Computed values

[rev-vdW-DF2] the reaction MoOCl4* + B* → MoOCl3* + BCl* on Mo(110) (remark: this method puts whole depositions too far uphill): reaction energy (each species adsorbed separately) = -0.35 eV
[rev-vdW-DF2//r2SCAN+rVV10] pristine Ru(0001), reaction [C6H6N]* + AlMe3 → Me* + [C6H6N]AlMe2* (AlMe3 = trimethylaluminium) at a full inhibitor layer of aniline (bound by aniline → C6H6N* + ½ H2; 1.9 per nm²), slab cell with a surface area of 1.57 nm² (remark: not checked against measurements): reaction energy (from the separated reactants to the adsorbed products) = -1.11 eV
[rev-vdW-DF2//r2SCAN+rVV10] α-cristobalite SiO2(101) with 4.9 single silanols per nm², etch step (*O)3Si(NH2) + HCl(g) → (*O)3SiCl + NH3(g) (HCl replacing NH2), 1.63 nm² cell (remark: not checked against measurements): reaction energy (from the separated reactants to the separated products) = -0.16 eV, reaction energy (from the separated reactants to the adsorbed products, before desorption) = -0.37 eV, desorption energy of the gaseous product = 0.21 eV
[optB88-vdW//rev-vdW-DF2] dissociation of Rh(cyclo[CCHCHCHCH])(COD)* into Rh(COD)* and cyclo[CCHCHCHCH]* on the Rh(111) surface, cod: 1,5-cyclooctadiene (remark: this method puts whole depositions too far uphill): reaction energy (each species adsorbed separately) = 0.55 eV